DFT results

orthorhombic Cs2ZnSn (Cmcm, #63)
functional: HISS
harmonic average of the effective mass of holes over crystal directions: 0.881 m₀
G_H: 4.65 GPa
Hill Young's modulus E_H: 12.32 GPa
Γ-point frequency of the computational cell's topmost phonon branch: 234.9 cm⁻¹
Poisson's ratio ν_H in the Hill approximation: 0.325
longitudinal acoustic velocity (polycrystalline average): 2.070 km/s

orthorhombic Pb6S2TeSe3 (Amm2, #38)
functional: TPSS
harmonic average of the effective mass of holes over crystal directions: 0.259 m₀

rhombohedral CaMgBiCl (R-3m, #166)
functional: vdW-DF3-opt1
harmonic average of the effective mass of holes over crystal directions: 0.303 m₀

cubic CsPd2H (Fd-3m, #227)
functional: PBEsol
remark: doubtful
harmonic average of the effective mass of holes over crystal directions: 0.652 m₀

In3AlSbAs3 (R3m)
functional: r2SCAN
remark: doubtful: the gap is so narrow that the bands may be inverted
harmonic average of the effective mass of holes over crystal directions: 0.067 m₀

monoclinic Mg4S2SeTe (C2/m, #12)
functional: r2SCAN
remark: doubtful
harmonic average of the effective mass of holes over crystal directions: 0.383 m₀

rhombohedral Li3AgCl4 (R3m, #160)
functional: r2SCAN
harmonic average of the effective mass of holes over crystal directions: 2.636 m₀

tetragonal SrWS4 (I41/a, #88)
functional: r²SCAN+SOC
harmonic average of the effective mass of holes over crystal directions: 1.482 m₀

tetragonal MgCdPb2P4 (I-4, #82)
functional: LMBJ
harmonic average of the effective mass of holes over crystal directions: 0.177 m₀

CdHg3Se2STe (Cm)
functional: HSE06
remark: doubtful: the gap is so narrow that the bands may be inverted
harmonic average of the effective mass of holes over crystal directions: 0.080 m₀

hexagonal AgCuAl2O4 (P-6m2, #187)
functional: vdW-DF-cx
remark: doubtful
harmonic average of the effective mass of holes over crystal directions: 7.096 m₀

AgCuHgSnSe4 (I-4)
functional: HSE06
remark: doubtful: the gap is so narrow that the bands may be inverted
harmonic average of the effective mass of holes over crystal directions: 0.095 m₀

Ca3HgF8 (Pm-3m)
functional: LDA
harmonic average of the effective mass of holes over crystal directions: 2.298 m₀

monoclinic Ag2AcScSe4 (P2/m, #10)
functional: r²SCAN+SOC
harmonic average of the effective mass of holes over crystal directions: 0.331 m₀

trigonal Cs2LiGaCl6 (P-3m1, #164)
functional: r²SCAN-L
harmonic average of the effective mass of holes over crystal directions: 2.083 m₀

orthorhombic LiSb3O4F2 (Amm2, #38)
functional: r²SCAN+D4
remark: doubtful
harmonic average of the effective mass of holes over crystal directions: 2.195 m₀

rhombohedral Na2MgC2O6 (R-3m, #166)
functional: PBEsol
harmonic average of the effective mass of holes over crystal directions: 1.709 m₀

rhombohedral Mg5SSeTe3 (R3m, #160)
functional: SCAN+rVV10
harmonic average of the effective mass of holes over crystal directions: 0.576 m₀

trigonal Ga3Al3Sb5As (P3m1, #156)
functional: r2SCAN
harmonic average of the effective mass of holes over crystal directions: 0.153 m₀

Ag3SnF7 (Cm)
functional: LDA
remark: doubtful
harmonic average of the effective mass of holes over crystal directions: 6.055 m₀

ScLiSTe (R-3m)
functional: r2SCAN
harmonic average of the effective mass of holes over crystal directions: 1.033 m₀

trigonal KIrS2 (P-3m1, #164)
functional: r²SCAN+SOC
harmonic average of the effective mass of holes over crystal directions: 1.074 m₀

orthorhombic Mg2HgZnSe4 (Pmm2, #25)
functional: r2SCAN
remark: doubtful
harmonic average of the effective mass of holes over crystal directions: 0.426 m₀

HgCd5S3Se3 (P3m1)
functional: BEEF-vdW
harmonic average of the effective mass of holes over crystal directions: 0.163 m₀